{"compound": "SiCl3", "space_group": "R-3", "method": "rev-vdW-DF2", "hole mass (harmonic mean over directions) [m_e]": 2.396}
{"compound": "C10H8N2S2", "space_group": "P21/c", "system": "at 4.5 GPa", "method": "rVV10", "hole mass (harmonic mean over directions) [m_e]": 1.160}
{"compound": "Nb2Re2S7Te", "space_group": "Pm", "method": "HLE17", "hole mass (harmonic mean over directions) [m_e]": 1.704}
{"compound": "KIrS2", "space_group": "R-3m", "method": "DFT-PBEsol", "hole mass (harmonic mean over directions) [m_e]": 0.850, "shear modulus (Hill average) [GPa]": 43.62, "Young's modulus (Hill average) [GPa]": 110.1, "elastic constant C11 [GPa]": 188.1, "elastic constant C12 [GPa]": 55.72}
{"compound": "CaVAsO6", "space_group": "P312", "method": "DFT-r2SCAN", "hole mass (harmonic mean over directions) [m_e]": 3.586}
{"compound": "Ba2WO5", "space_group": "Pnma", "system": "under +0.75% shear between [001] and [100]", "method": "DFT-PBEsol", "hole mass (harmonic mean over directions) [m_e]": 4.573, "energy relative to the unstrained cell [meV/atom]": 0.139, "shear stress [GPa]": 0.375}
{"compound": "InAl6P7", "space_group": "R3m", "system": "uniaxial strain ∥ [11-20]: +1%", "method": "DFT-r2SCAN", "hole mass (harmonic mean over directions) [m_e]": 0.429, "energy relative to the unstrained cell [meV/atom]": 0.838, "uniaxial stress, positive in tension [GPa]": 1.271}
{"compound": "potassium niobate (KNbO3)", "space_group": "P4mm", "system": "under +3.6% shear between [110] and [001]", "method": "WC", "remark": "doubtful", "hole mass (harmonic mean over directions) [m_e]": 1.506}
{"compound": "Cd2HfZrN4", "space_group": "P2/m", "method": "LDA+U", "remark": "doubtful", "hole mass (harmonic mean over directions) [m_e]": 0.591}
{"compound": "cadmium metastannate (CdSnO3)", "space_group": "R-3c", "method": "DFT-PBEsol", "hole mass (harmonic mean over directions) [m_e]": 2.085, "shear modulus (Hill average) [GPa]": 68.48, "Young's modulus (Hill average) [GPa]": 181.2, "elastic constant C11 [GPa]": 303.5, "elastic constant C12 [GPa]": 155.4}
{"compound": "CsMg3ZnPAs2", "space_group": "Pmm2", "method": "GAM", "hole mass (harmonic mean over directions) [m_e]": 0.419, "median energy of the optical transitions [eV]": 3.818}
{"compound": "C4H6O2", "space_group": "Fdd2", "method": "DFT-r2SCAN", "remark": "doubtful", "hole mass (harmonic mean over directions) [m_e]": 4.606}
{"compound": "BiN9", "space_group": "R-3", "method": "MVS", "remark": "doubtful", "hole mass (harmonic mean over directions) [m_e]": 1.885}
{"compound": "Pb7Se3Te4", "space_group": "R-3m", "system": "-0.8% uniaxial strain along [0001]", "method": "DFT-r2SCAN", "remark": "doubtful", "hole mass (harmonic mean over directions) [m_e]": 0.131}
{"compound": "C12H12F12", "space_group": "P-1", "method": "optPBE-vdW", "remark": "doubtful", "hole mass (harmonic mean over directions) [m_e]": 5.532}
{"compound": "GaAl3BN5", "space_group": "R3m", "system": "on the lattice of InAl3BN5", "method": "DFT-r2SCAN", "hole mass (harmonic mean over directions) [m_e]": 0.650}